DFT results

compound & symmetry & case & theory & result \\
\hline
Pd2As & Imm2, orthorhombic & treated as non-magnetic & DFT-r2SCAN & ΔE_f -0.35 eV/atom \\
NaCr3Se5 & Cm & - & DFT-PBE & ΔE_f -0.58 eV/atom \\
Lu2Rh3Ge & P63/mmc, hexagonal & - & DFT-r2SCAN & mean atomic volume 17.0 Å³ per atom \\
Ba(PF6)2 (barium hexafluorophosphate) & P-1, triclinic & - & r²SCAN+rVV10 & total magnetic moment per atom 0.00 Bohr magnetons per atom \\
LiAl(CN2)2 & C2/c & - & DFT-r2SCAN & calculated lowest direct bandgap 3.82 eV \\
Li3Fe2O5 & C2/m, monoclinic & - & DFT-r2SCAN & maximum local magnetic moment 3.87 μB; magnetisation μ_0M 0.96 T \\
ThTeSe2 & P21/m, monoclinic & - & r²SCAN+rVV10 & ΔE_f -1.48 eV/atom \\
AuCrSe2 & P63/mmc, hexagonal & - & DFT-r2SCAN & total magnetic moment per atom 0.00 Bohr magnetons per atom \\